Computed values

With r2SCAN+rVV10, we obtain for an M-phase (P21/c) ZrO2 (001) film with 4 layers of metal ions and vacuum on both sides (27 Å² surface cell, 2 H2O added to each of the top and bottom faces) (remark: not checked against measurements) a σ_surf along the 5.13 Å cell vector (tension-positive convention) of 0.10 N/m, a τ⊥ (surface stress normal to the 5.13 Å cell edge, tension positive) of 1.43 N/m and an absolute shear surface stress along the 5.13 Å lattice vector of 0.55 N/m.